Simulation summary

## double perovskite Ca$_{2}$CrO$_{6}$Sb (001) surface, 2 O termination above CrSb, from the bulk band edges
r2SCAN+U results
electron affinity: 3.34 eV

## defect spinel O$_{8}$Ti$_{3}$Zn$_{2}$ (210) surface, O termination above Zn and TiO$_{3}$, from the bulk band edges
DFT-r2SCAN results
electron affinity: 4.49 eV

## K$_{4}$(H$_{6}$TeO$_{6}$)(P$_{4}$O$_{12}$)·2H$_{2}$O (001) surface in C2/c, No. 15, H termination above O, KHO (out of KH$_{2}$O$_{3}$) and OP, from the bulk band edges
DFT-r2SCAN results
electron affinity: 2.46 eV

## O$_{14}$PtSi$_{2}$Sr$_{8}$ (001) surface in C2, No. 5, SrO termination above O, from the bulk band edges
DFT-r2SCAN results
electron affinity: 0.87 eV